First-principles data

Sc$_{9}$ZrAl$_{2}$ (P4/mmm, #123), neutral point defect $\mathrm{Zr_{Sc}}$ (site 3 of 4), 24-atom supercell by vdW-DF-cx => N(E) within ~0.4 eV of E$_{F}$ 1.312 states/eV per atom
chalcopyrite silver gallium diselenide, point defect $\mathrm{Au_{Ga}}$, substituted fraction x = 1/8 by DFT-LDA (remark: doubtful: it includes the strain energy of another functional's geometry) => energy of substitution 2.4 eV
Cu$_{2}$RuBr$_{6}$ (R-3, #148) by DFT-LDA => maximum spin magnetic moment on a single atom 0.193 μB
CaIrGaAl (001) (C2/m, #12), 7.1-Å-thick slab by HSE => calculated E$_{gap}$ 0.0 eV
NiPSe$_{3}$ (nickel phosphorus triselenide) (C2/m, #12), point defect $\mathrm{Ge_{P}}$, substituted fraction x = 1/6 by PBEsol+DMFT (remark: not the ground state) => largest paramagnetic-state d-shell local moment at long times 1.656 μB, largest instantaneous d-electron local moment 1.787 μB
Y3ScAl2N6 (C2/m) by HSE => crystal density 5.082 g/cm³, avg. NN distance r$_{NN}$ 2.151 Å, a-axis length 16.66 Å, lattice parameter b 3.197 Å, unit-cell parameter c 5.791 Å, lattice angle β of the conventional cell 107.7 degrees
alpha-copper(II) pyrovanadate (010), 5.1-Å-thick slab by r2SCAN+D3(BJ) (remark: not the ground state) => net magnetization 0.2 μ_B/atom
MnCo8 (I4/mmm), (001) surface, 6.9 Å film by r²SCAN => N(E) within ~0.2 eV of E$_{F}$ 0.674 states/eV per atom, maximum spin magnetic moment on a single atom 4.009 μB
Sc$_{2}$MoGa$_{5}$ (I4mm, #107), point defect $\mathrm{Mg_{Sc}}$, substituted fraction x = 1/8 by HSEsol => N(E) within ~0.4 eV of E$_{F}$ 0.298 states/eV per atom
PtNi$_{3}$Si$_{5}$ (P3m1, #156), point defect $\mathrm{Ga_{Si}}$ (site 5 of 5), substituted fraction x = 1/20 by r²SCAN => N(E) within ~0.4 eV of E$_{F}$ 0.281 states/eV per atom
1T-tantalum(IV) sulfide, substitutional vanadium impurity at the Ta site, substituted fraction x = 1/9 by r2SCAN+D3(BJ) => energy of substitution -0.1 eV
Sc5ZrAu4 (P4/mmm) by GGA-PBEsol => N(E) within ~0.2 eV of E$_{F}$ 0.903 states/eV per atom
ZrSnO4 (C2/c), (010) surface, 10.6 Å film by GGA-PBEsol => VBM depth below vacuum 7.8 eV
Sc$_{3}$NbPd$_{12}$ (P4/mmm, #123), neutral point defect $\mathrm{Pd_{Sc}}$ (site 1 of 2), 32-atom supercell by r²SCAN => N(E) within ~0.4 eV of E$_{F}$ 0.484 states/eV per atom
Ti$_{2}$RuAu (110) (P4/mmm, #123), 10.7-Å-thick slab by r2SCAN+SOC => WF 4.3 eV
ZnSnO$_{3}$ (zinc tin trioxide) (Pnc2, #30), (010) facet, 3.9-Å-thick slab by HISS => E$_{vac}$ − E$_{CBM}$ 4.6 eV
ScCuOS (P4/nmm, #129) by MACE-MPA-0+D3(BJ) (machine-learned potential) => frequency of the lowest Γ-point optical mode (negative values denote imaginary frequencies) 57.86 1/cm
Ti8Ta4Co3Ni (I4/mmm) by r²SCAN => volume per atom 15 Å3/atom
Ta$_{4}$GaGeC$_{2}$ (11-20) (P-6m2, #187), 6.3-Å-thick slab by r2SCAN+SOC => calculated E$_{gap}$ 0.0 eV
monoclinic MoReS9TeW3 (No. 8) by rVV10 => net magnetization 0.0 μ_B/atom
Ca$_{4}$MgCdP$_{2}$As$_{2}$ (Cm, #8) by vdW-DF => volume per atom 26 Å3/atom
TaRe3S4Te4 (R3m), Sb substituting for S (next to 3 Re), 1 in 16 by r2SCAN+SOC => N(E) within ~0.4 eV of E$_{F}$ 0.417 states/eV per atom
Ca$_{2}$VO$_{4}$ (010) (Pbam, #55), 13.7-Å-thick slab by HSE => surface energy γ 1.4 J/m^2
Nb$_{3}$S$_{4}$ (P6$_{3}$/m, #176) by r²SCAN => a-axis length 9.618 Å, unit-cell parameter c 3.395 Å, crystal density 4.969 g/cm³, avg. NN distance r$_{NN}$ 2.477 Å, Nb–neighbour distance averaged over the 8 closest atoms 2.621 Å; vs expt.: a = 9.583, c = 3.376 Å (hexagonal)